Computed values

atomic Cl adsorbed on Mo(110), with half a layer of O in threefold hollows (2×1), coverage 0.89 per nm²
functional: RPBE
shortest bond length between an Cl atom of the adsorbate and an Mo atom of the surface: 2.50 Å